Computed values

| Formula | Case | Method | Remark | Total adsorption energy of the two co-adsorbed reactants (negative for exothermic adsorption) [eV] | ΔE (separated reactants → separated products) [eV] | Energy of reaction for the most favourable site examined, with reactants and products at infinite separation [eV] | Energy change on forming the adsorbed products from the separated reactants [eV] |
|---|---|---|---|---|---|---|---|
| α-cristobalite SiO2(101) surface with 4.9 single silanols/nm² | etch step (*O)3SiF + H2O(g) + H2O(g) → (*O)2SiF(OH) + *OH + H2O(g) (H2O breaking the Si-O back bond, with a second H2O as the proton's relay), cell area 1.63 nm² | RPBE//r²SCAN+rVV10 | not checked against measurements | -0.43 | 1.07 | 0.29 | 0.95 |